DFT results

BaHfAs₂ in R3̄m by PBEsol → second-order elastic constant C13 52.34 GPa, second-order elastic constant C33 133.1 GPa, second-order elastic constant C44 58.00 GPa, Poisson's ratio ν_H in the Hill approximation 0.260, longitudinal wave velocity of the polycrystalline aggregate 4.042 km s⁻¹, transverse elastic wave velocity in the polycrystal 2.303 km s⁻¹
Hf2PdAg in P4/mmm by HSE06 → calculated electronic band gap 0.00 eV
FeIn2 in Fmmm by v2-sregTM (remark: not the ground state) → density of states N(E) averaged over approximately E_F ± 0.4 eV 0.588 states/eV per atom, maximum local spin moment 2.084 μB
SnNI in P4/nmm by HSE06+D3(BJ) → density of states N(E) averaged over approximately E_F ± 0.2 eV 0.397 states/eV per atom
La₆Zn₄AlSi in I4/mmm by r2SCAN+SOC → cell volume per atom 26.5 Å^3/atom
monoclinic HfO₂, uniaxial strain ε = -1.2% along [100] by PBEsol → calculated electronic band gap 4.00 eV; vs measured: unstrained HfO2 (monoclinic, P21/c): band gap = 5.8 eV
CdZn₄Se₂Te₃ in R3m, uniaxial strain ε = -1% along [11̄00] by HSE06 → calculated minimum direct band gap 1.061 eV, strain energy per atom 0.529 meV atom⁻¹, uniaxial tensile stress (negative in compression) -0.607 GPa
Mg2ZnSSe2 in Imm2 by HSE06 → calculated electronic band gap 3.32 eV